DFT results

Task: estimate the PBE result for Ga3AlPAs3 [No. 38] (+1.6% uniaxial strain along [010]).
Answer: mean atomic volume 23.2 A^3/atom

Q: What does revTPSS give for Co4C2AsCl [No. 187] (at 4 GPa)?
A: The electronic density of states near the Fermi level (within about 0.2 eV) is 0.405 states/eV per atom.

Q: What does PBE give for InGa3O6 [No. 8]?
A: The me* is 0.21 m0.

Q: What does PBEsol give for Sc3In2N5 [No. 166] (at 2 GPa)?
A: The me* is 0.59 m0.

Q: What does PET-OMat-S (machine-learned potential) give for Ta5NbN6 [No. 8]?
A: The lowest optical-branch frequency at the BZ center (negative for an imaginary mode) is 155.2 cm-1.

Task: estimate the MACE-MPA-0 (machine-learned potential) result for Ti4Cu5Ni [P4/mmm].
Answer: lowest optical-branch frequency at the BZ center (negative for an imaginary mode) 73.10 cm-1

Q: What does PBEsol give for Ru3Rh [P-6m2] (-1.5% biaxial strain in the (0001) plane, other dimensions held)?
A: The electronic density of states near the Fermi level (within about 0.2 eV) is 0.812 states/eV per atom, the average Fermi velocity is 5.665 10⁵ m/s, the ΔE vs. the undeformed cell is 16.07 meV per atom and the mean in-plane stress σ∥ (positive = tensile) is -13.34 GPa.

Q: What does PBEsol give for LuVS4 [No. 141]?
A: The me* is 0.49 m0.

Q: What does HSE06@PBE give for cubic double perovskite Sr2GaSbO6 (+1% biaxial strain in the (110) plane)?
A: The calculated direct gap Eg,dir is 2.609 eV.

Task: estimate the LDA result for MnCoFe2 [No. 12] (+3.38% shear strain between [100] and [010]).
Answer: electronic density of states near the Fermi level (within about 0.2 eV) 1.685 states/eV per atom, average Fermi velocity 2.741 10⁵ m/s and maximum site-projected spin moment 0.000 μ_B

Q: What does PBEsol give for TiBiFe2O6 [No. 146]?
A: The DOS at EF is 1.258 states/eV per atom, the electron spin polarization in an energy window around EF is 16.10 % and the maximum site-projected spin moment is 3.575 μ_B.

Q: What does r2SCAN give for W4VN5 [I4/m]?
A: The magnetic moment per atom is 0.24 Bohr magnetons per atom.

Q: What does PBE0 give for GeIn3SbSe7 [P3m1] (-0.75% biaxial strain in the (0001) plane)?
A: The calculated direct gap Eg,dir is 1.616 eV.

Q: What does PBE give for Sc4AlN5 [No. 139] (at 7.5 GPa) (remark: without LO-TO splitting)?
A: The highest Γ-point phonon frequency is 767 cm-1.

Task: estimate the PBE result for cubic ZrN (-3% biaxial strain in the (001) plane) (remark: without LO-TO splitting).
Answer: highest Γ-point phonon frequency 561 cm-1

Task: estimate the revPBE result for Y3TaO7 [Cmcm] (-2% biaxial strain in the (001) plane).
Answer: calculated VBM–CBM gap 3.45 eV